Simulation summary

We ran PBE0-D3(BJ)/SMD//B3LYP-D4 on the Ti–N bond-breaking step in wet etching of surface-oxidized titanium nitride by aqueous H2O2 (Ti(OH)3-NHTi(OH)3 cluster, no O–O scission) (3 additional explicit water molecules, 1 M etchant, pathway in which the metal first binds the incoming group) (remark: this method missed its lab check; the metal has fewer neighbors than in many solids, so may react far more easily than its film; the metal may hold too few waters; ωB97M-V's barriers on metals are below measured ones; forms with a further bridge, which can be much lower, were left out) and found that its Gibbs free energy barrier at 25 °C (largest rise from the reactants or any preceding minimum) is 32.2 kJ mol⁻¹ and its common logarithm of the transition-state theory (TST) rate per bond per second in 1 molar etchant at 25 °C is 7.2.
We ran PBE0-D3(BJ)/SMD//B3LYP-D4 on the HCl-induced splitting of the Si–N bond in a water-solvated silicon nitride cluster (Si(NH2)2F-NHSiH3) (associative route in 1 M pre-associated etchant with 3 extra explicit solvent waters) (remark: this method missed its lab check; probably overstates the barrier, as another protonated group would leave first; another of the molecules may react from a side branch more easily; ωB97M-V's Si-N barriers are far below those from measured etch rates) and found that its Gibbs free energy barrier at 25 °C (largest rise from the reactants or any preceding minimum) is 75.3 kJ mol⁻¹ and its per-bond log10 TST rate (rate in s⁻¹) for 1 M preassociated etchant at T = 25 °C is -0.4.
When the aqueous-phase reaction Si(OH)3-Si(SiH3)(GeH3)2 + OH⁻ (Si–Si cleavage, SiGe cluster model) (3 additional explicit water molecules, 1 M etchant, associative mechanism) is calculated with ωB97M-V/C-PCM//B3LYP-D4 (remark: this method missed its lab check), the Gibbs free energy barrier at 25 °C (largest rise from the reactants or any preceding minimum) is 49.6 kJ mol⁻¹ and the common logarithm of the transition-state theory (TST) rate per bond per second in 1 molar etchant at 25 °C is 4.1.
When the aqueous cleavage of the Si-P bond of SiH2(OH)-PH2 (a cluster model of phosphorus-doped silicon) by water (helped by NH3) (3 further explicit waters, etchant at 1 mol/L, associative path) is calculated with r2SCAN-D4/SMD//B3LYP-D4 (remark: this method missed its lab check), the Gibbs free energy barrier at 25 °C (largest rise from the reactants or any preceding minimum) is 43.3 kJ mol⁻¹ and the common logarithm of the transition-state theory (TST) rate per bond per second in 1 molar etchant at 25 °C is 5.2.